Computed values

crystal; case; theory; remark; result
m-HfO2(-111) with surface hydroxyls present as bridging OH (2.3 nm⁻²) and terminal OH (2.3 nm⁻²); bis(ethylcyclopentadienyl)ruthenium adsorbed, simulation cell cross-section 1.31 nm²; r2SCAN+rVV10; not checked against measurements; molecular ΔE_ads (negative for binding) -1.15 eV
a-SiO2 slab with 4.1 surface OH per nm²; "RuO4 adsorbed on a full inhibitor layer of (dimethylamino)dimethyl(octyl)silane (bound by SiMe2(nOct)(NMe2) + H* → SiC10H23* + C2H7N; 2.8 per nm²), in-plane cell area 1.45 nm², pressure of the gas 10 Pa"; transition-state theory on optB88-vdW//r2SCAN+rVV10; "not checked against measurements; one patch of a glass that a learned potential made; the slab has a lower form; with estimated vibrations"; log10(equilibrium coverage) of the molecularly adsorbed species at 250 °C, as a fraction of sites and with reactions neglected -5.7
clean (100)-oriented TiN surface; "reaction [C3H7O]* + MoO2Cl2 → Cl* + [C3H7O]MoO2Cl at a full inhibitor layer of isopropanol (bound by iPrOH → C3H7O* + ½ H2; 5.0 per nm²), in-plane cell area 1.78 nm², pressure of the gas 10 Pa"; transition-state theory on optB88-vdW//r2SCAN+rVV10; "not checked against measurements; from a constrained structure, not a true saddle; the products lie above the transition state; the top may be a constrained point on the way into the layer; with estimated vibrations"; base-10 logarithm of the reactive sticking coefficient, 400 °C -9.3
bare W(110); "reaction [C6H5O]* + HfCl4 → Cl* + [C6H5O]HfCl3* at a full inhibitor layer of phenol (bound by phenol → C6H5O* + ½ H2; 2.7 per nm²), 1.48 nm² cell, gas at 10 Pa"; transition-state theory on optB88-vdW//r2SCAN+rVV10; "not checked against measurements; from a constrained structure, not a true saddle; the product can fall back, so it assumes a further step that takes 1 s; the top may be a constrained point on the way into the layer; with estimated vibrations"; "log10 of the net turnover frequency in s⁻¹ at 150 °C, neglecting competing reactions 2.2; log10 of the net turnover frequency in s⁻¹ at 250 °C, neglecting competing reactions -0.9; log10 of the net turnover frequency in s⁻¹ at 350 °C, neglecting competing reactions -3.0"
amorphous Ta2O5 with 4.7 OH per nm²; "reaction [C4H10O3P]* + Ru(tmm)(CO)3 → [C4H10O3P]Ru(tmm)(CO)2* + CO (Ru(tmm)(CO)3 = tricarbonyl(trimethylenemethane)ruthenium) at a full inhibitor layer of butylphosphonic acid (bound by BuPO3H2 + OH* → PC4H10O3* + H2O; 4.7 per nm²), 1.27 nm² cell, gas at 10 Pa"; transition-state theory on HSE06-D3(BJ)//r2SCAN+rVV10; "not checked against measurements; a higher saddle may lie on the way; from a constrained structure, not a true saddle; one patch of a glass that a learned potential made; the slab has a lower form; with estimated vibrations"; "Arrhenius activation energy referenced to the adsorbed state at 250 °C 2.91 eV; log10[k(250 °C)/s⁻¹] for the adsorbed precursor state reacting -15.2; log10 of the rate constant of the reverse reaction in s⁻¹ at 250 °C 9.5; base-10 logarithm of the reactive sticking coefficient, 250 °C -29.0"
hydroxylated monoclinic ZrO2(-111), with 4.5 bridging OH per nm², carrying the product of O-H* + MoO2(acac)2 → O-MoO2(acac)* + Hacac; reaction MoO2(acac)* + H2 → (MoO2(acac)·H2)* (with its H-H bond parted), in-plane cell area 1.33 nm², pressure of the gas 10 Pa; transition-state theory on HSE06-D3(BJ)//r2SCAN+rVV10; "not checked against measurements; a lower path may exist; its electronic state is in doubt; the product can fall back, so it assumes a further step that takes 1 s; with estimated vibrations"; "log10 of the net turnover frequency in s⁻¹ at 150 °C, neglecting competing reactions -14.0; log10 of the net turnover frequency in s⁻¹ at 250 °C, neglecting competing reactions -10.8; log10 of the net turnover frequency in s⁻¹ at 350 °C, neglecting competing reactions -8.7; log10 of the net turnover frequency in s⁻¹ at 450 °C, neglecting competing reactions -8.5"
bare Mo(110); "reaction [C7H15F3NSi]* + MoCl5 → Cl* + [C7H15F3NSi]MoCl4* at a full inhibitor layer of (dimethylamino)dimethyl(3,3,3-trifluoropropyl)silane (bound by SiMe2(C2H4CF3)(NMe2) → SiC7H15NF3* + ½ H2; 2.0 per nm²), 1.54 nm² cell, gas at 10 Pa"; transition-state theory on rev-vdW-DF2//r2SCAN+rVV10; "not checked against measurements; from a constrained structure, not a true saddle; the adsorbed precursor is ionized, so this holds only at about one per cell; the top may be a constrained point on the way into the layer; with estimated vibrations"; "Arrhenius activation energy referenced to the adsorbed state at 400 °C 0.66 eV; log10[k(400 °C)/s⁻¹] for the adsorbed precursor state reacting 7.2"
bare Cu(111); "reaction [C4H7O2]* + HfCl4 → Cl* + [C4H7O2]HfCl3* at a full inhibitor layer of butanoic acid (bound by nPrCOOH → C4H7O2* + ½ H2; 6.1 per nm²), less one molecule per cell,, 1.48 nm² cell, gas at 10 Pa"; transition-state theory on rev-vdW-DF2//r2SCAN+rVV10; "not checked against measurements; from a constrained structure, not a true saddle; the top may be a constrained point on the way into the layer; with estimated vibrations"; "log10 of the net turnover frequency in s⁻¹ at 150 °C, neglecting competing reactions -11.8; log10 of the net turnover frequency in s⁻¹ at 250 °C, neglecting competing reactions -9.7; log10 of the net turnover frequency in s⁻¹ at 350 °C, neglecting competing reactions -8.2"
disordered RuO2 layer on Ru(0001), with 3.8 OH per nm² (a model of ruthenium's native oxide), carrying the product of O-H* + MoO2Br2 → O-MoO2Br* + HBr; reaction MoO2Br* + H2 → MoHO2* + HBr, in-plane cell area 1.57 nm², pressure of the gas 10 Pa; transition-state theory on r2SCAN+rVV10; "not checked against measurements; one patch of a glass that a learned potential made"; "log10 of the net turnover frequency in s⁻¹ at 150 °C, neglecting competing reactions -13.7; log10 of the net turnover frequency in s⁻¹ at 250 °C, neglecting competing reactions -10.7; log10 of the net turnover frequency in s⁻¹ at 350 °C, neglecting competing reactions -8.6; log10 of the net turnover frequency in s⁻¹ at 450 °C, neglecting competing reactions -7.1"
Si(100)-(2×1), with one H on each dimer atom, carrying the product of Ru(dmbd)(CO)3 → Ru(dmbd)(CO)2* + CO; H2 adsorbed, 1.18 nm² cell; transition-state theory on ωB97M-V//r2SCAN+rVV10; not checked against measurements; "activation energy of non-dissociative desorption at 250 °C (Arrhenius) 0.02 eV; decadic logarithm of the molecular desorption rate constant in s⁻¹ at 150 °C 12.3; decadic logarithm of the molecular desorption rate constant in s⁻¹ at 250 °C 12.4; decadic logarithm of the molecular desorption rate constant in s⁻¹ at 350 °C 12.4; decadic logarithm of the molecular desorption rate constant in s⁻¹ at 450 °C 12.4"
clean (0001) facet of Ru; "HfCl4 adsorbed on a full inhibitor layer of 1,2-ethanedithiol (bound by ethanedithiol → C2H5S2* + ½ H2; 3.2 per nm²), less one molecule per cell,, simulation cell cross-section 1.57 nm²"; r2SCAN+rVV10; not checked against measurements; molecular ΔE_ads (negative for binding) -2.90 eV
clean (111) facet of Pt; reaction MoO2(acac)2 → MoO2(acac)* + acac* (MoO2(acac)2 = bis(acetylacetonato)dioxomolybdenum), in-plane cell area 1.67 nm², pressure of the gas 10 Pa; transition-state theory on r2SCAN+rVV10; "this method missed its lab check on sticking probabilities; a lower path may exist; a structure isn't fully relaxed; its electronic state is in doubt; the product can fall back, so it assumes a further step that takes 1 s; the saddle covers only part of the step; with estimated vibrations"; "log10 of the net turnover frequency in s⁻¹ at 150 °C, neglecting competing reactions -3.9; log10 of the net turnover frequency in s⁻¹ at 250 °C, neglecting competing reactions -0.5; log10 of the net turnover frequency in s⁻¹ at 350 °C, neglecting competing reactions 0.2; log10 of the net turnover frequency in s⁻¹ at 450 °C, neglecting competing reactions -0.7"
NH2/NH-terminated amorphous Si3N4 (4.3 NH2/nm², 4.3 NH/nm²); "reaction N-H* + MoO2Cl2 → N-MoO2Cl* + HCl at a full inhibitor layer of octylphosphonic acid (bound by OctPO3H2 + NH2* → PC8H18O3* + NH3; 4.3 per nm²), simulation cell cross-section 1.16 nm²"; r2SCAN+rVV10; "not checked against measurements; from a constrained structure, not a true saddle; its edge-sharing tetrahedra may be unusually reactive; one patch of a glass that a learned potential made; other bonds change too; the slab has a lower form; the true top may be higher"; "TS energy relative to separated reactants 1.19 eV; reaction barrier from the adsorbed state 1.57 eV"
a-Al2O3 slab with 7.2 surface OH per nm²; "reaction [C7H5O2]* + MoCl5 → Cl* + [C7H5O2]MoCl4* at a full inhibitor layer of benzoic acid (bound by PhCOOH + OH* → C7H5O2* + H2O; 4.5 per nm²), less one molecule per cell,, simulation cell cross-section 1.11 nm²"; r2SCAN+rVV10; "not checked against measurements; a chelated product may be lower; a product has no bond to the surface, and might desorb; one patch of a glass that a learned potential made; other bonds change too; the slab has a lower form"; energy change of reaction from isolated reactants to adsorbed products 0.21 eV
a-InGaZnO4 slab with 6.9 surface OH per nm²; "bis(ethylcyclopentadienyl)ruthenium adsorbed on a full inhibitor layer of aniline (bound by aniline + OH* → C6H6N* + H2O; 4.3 per nm²), less one molecule per cell,, simulation cell cross-section 1.16 nm²"; transition-state theory on optB88-vdW//r2SCAN+rVV10; "not checked against measurements; crowded by its periodic images; one patch of a glass that a learned potential made; the slab has a lower form; with estimated vibrations"; "activation energy of non-dissociative desorption at 250 °C (Arrhenius) 1.10 eV; decadic logarithm of the molecular desorption rate constant in s⁻¹ at 150 °C 5.1; decadic logarithm of the molecular desorption rate constant in s⁻¹ at 250 °C 7.6; decadic logarithm of the molecular desorption rate constant in s⁻¹ at 350 °C 9.3"
bare Ir(111); (cyclopentadienyl)tris(dimethylamido)hafnium adsorbed, 1.02 nm² cell, gas at 10 Pa; transition-state theory on r2SCAN+rVV10; "crowded by its periodic images; the adsorbed molecule has a nearly broken bond"; log10(equilibrium coverage) of the molecularly adsorbed species at 250 °C, as a fraction of sites and with reactions neglected 0.0